Computed values

formula  case  method  remark  result
(0001)-oriented wurtzite-type Al0.67Sc0.33N between Ti(0001) electrodes at zero bias  8 cation planes thick, ordered alloy with zigzag chains of the rarer cation, hcp Ti strained to fit the film, single domain, planes counted from the interface that the polarization points away from  r2SCAN+rVV10  not checked against measurements; an electrode reconstructed; an interface reacted  g(E_F) for cation layer 1 0.099 per eV per cation; g(E_F) for cation layer 2 0.0097 per eV per cation; g(E_F) for cation layer 3 0.0011 per eV per cation; g(E_F) for cation layer 4 0.00030 per eV per cation; g(E_F) for cation layer 5 0.00058 per eV per cation; g(E_F) for cation layer 6 0.0056 per eV per cation
manganese–rhodium neutral-atom pair in isolation  lowest unrestricted SCF solution located  scalar-relativistic MP2  less sure, as one determinant describes the pair poorly; unlike r2SCAN's  net number of unpaired spins at a separation of 1.5 Å 0.00
amorphous HfO2 on amorphous InGaZn4O7  added N atom (bonded to 1 N at 1.51 Å, 2 Zn at 1.97 to 1.98 Å and 1 Hf at 2.16 Å; 1.1 Å into the amorphous InGaZn4O7 from the interface) at an O vacancy with 2 N in place of 2 O beside it (charge +2; 0.8 Å into the amorphous InGaZn4O7 from the interface) in a stack  HSE  one small model of the interface; includes a wider rearrangement of the stack; atoms move off their sites  IAO partial charge on N in the ground state -1.02 e
second TS in the Si-N bond-breaking reaction of the SiCN model cluster Si(OH)3-NHCH3 with OH⁻(aq)  3 further explicit waters, etchant at 1 mol/L, associative path; at this point: H transfer  B3LYP-D4/C-PCM  -  Si–N_LG distance (LG: leaving group) 1.882 Å; imaginary frequency magnitude 824 cm-1
Yb-doped wurtzite AlN with Yb on 33.3% of cation sites  0 GPa, Al32Yb16N48 quasirandom supercell, single configuration, one polar domain  GGA-PBEsol  the same calculation in r2SCAN+rVV10 missed its lab check  piezoelectric charge coefficient (d33) 21.2 pm/V; piezoelectric charge coefficient (d31) -8.6 pm/V; piezoelectric charge coefficient (d15) -4.2 pm/V; effective piezoelectric coefficient d33,f of a clamped film along c 10.92 pm/V
the reaction CH2C(C)C(CH3)CO* + O* → CHC(C)C(CH3)CO* + OH* on Ru(10-15)  -  rev-vdW-DF2  not checked against measurements  surface reaction energy ΔE, each adsorbate in its own cell 0.62 eV
adlayer of iPr-amd on Co(0001)  1.33 nm² cell, iPr-amd: N,N'-diisopropylacetamidinate  r2SCAN+rVV10//rev-vdW-DF2  not checked against measurements; its magnetic state may differ from rev-vdW-DF2's  average formation energy per adsorbate at a coverage of 1.5 nm⁻², relative to gas-phase CH4, NH3 and H2 6.14 eV; average formation energy per adsorbate at a coverage of 2.3 nm⁻², relative to gas-phase CH4, NH3 and H2 6.89 eV
gas-phase dissociative electron attachment e⁻ + GeCl3(Me-amd) → GeCl2(Me-amd) + Cl⁻  Me-amd: N,N'-dimethylacetamidinato  r2SCAN-D4//ωB97X-D3(BJ)  not checked against measurements  reaction threshold energy from thermochemistry at 0 K 0.09 eV